At the PBEsol+SOC level, Fe_Cu in 3R-copper aluminum oxide (25% Fe) shows a net spin magnetic moment per cell of 2.998 Bohr magnetons, a maximum local spin moment of 2.832 Bohr magnetons and a maximum absolute local orbital moment of 0.272 Bohr magnetons.
At the DFT-r2SCAN level, the (001) surface of K2MgH4 in I4/mmm (6.7 Å film) shows a valence band maximum below the vacuum level of 3.74 eV.
At the DFT-PBEsol level, Ta4Ti2SnPb in C2 shows a ΔHf of -0.02 eV/atom.
At the DFT-HSE06 level, V_Mo^0 in ZrMoAl6 in P4/mmm (32-atom cell, from the pure elements) (remark: doubtful: it includes the strain energy of another functional's geometry) shows a defect formation enthalpy ΔHf of 1.61 eV.
According to DFT (LDA), a film with its surfaces parallel to the (111) planes of Cu2P (about 12 Å thick, with Au for the outermost Cu) has a density of states within about 0.2 eV of the Fermi energy of 0.443 states/eV per atom.
At the DFT-r2SCAN level, Sr4Ag in Fmmm shows a mean atomic volume of 44.7 Å3/atom.
At the DFT-PBEsol level, Ir2PdGa3(101) surface in P4/mmm (14.0 Å film) shows a workfunction of 4.45 eV.
According to PET-OMat-S (machine-learned potential), Ta2Mo2WCrN6 in Cm has a Hill shear modulus of 205.7 GPa, a modulus of elasticity (Hill average) of 512.2 GPa, a highest phonon frequency at q = 0 for the cell used in the calculation of 616.6 cm^-1, an energy of mixing ΔE_mix (reference states: Ta2Mo3CrN6 and Ta2W3CrN6, both in space group C2/m) of 2.625 meV atom⁻¹, a ν (Hill average) of 0.245 and a vL (polycrystal) of 7.125 km s⁻¹.
At the DFT-PBEsol level, Pd13Ni2 in P-1 shows a density of states within about 0.4 eV of the Fermi energy of 1.562 states/eV per atom, a degree of spin polarisation around EF of -31.30 % and a maximum local spin moment of 0.980 Bohr magnetons.
According to r2SCAN+rVV10, the (001) surface of scheelite-type BaMoO4 in I41/a (6.3 Å film) has a valence band maximum below the vacuum level of 6.96 eV.
According to HSEsol, the (110) surface of In2SnBr2I2 in C2/m (12.4 Å film) has a valence band maximum below the vacuum level of 5.92 eV.
At the DFT-HSE06 level, Pb substituting for Ge in CaPtGeSi2 in I4mm (1 in 9) shows a substitution energy of 1.22 eV.